- hexagonal-diamond Ge, Be_Ge center, 25% Be: r2SCAN power reflection coefficient at 589 nm 51.56 %, optical constant n at 589 nm 0.900, Im(ñ) at 589 nm 1.955, optical constant n at 193 nm 1.186, Im(ñ) at 193 nm 2.409
- Ag2SbAsSe2 in Pmn21, No. 31: PBEsol power reflection coefficient at 589 nm 38.70 %, Im(ñ) at 589 nm 1.618, optical constant n at 193 nm 1.821, Im(ñ) at 193 nm 1.944
- Cd2Si in Fm-3m, No. 225: MS-PBEl power reflection coefficient at 589 nm 56.94 %, Im(ñ) at 589 nm 3.458, Im(ñ) at 193 nm 1.961
- Cu5Sn in R32: r2SCAN power reflection coefficient at 589 nm 68.21 %, optical constant n at 589 nm 1.486, Im(ñ) at 193 nm 1.903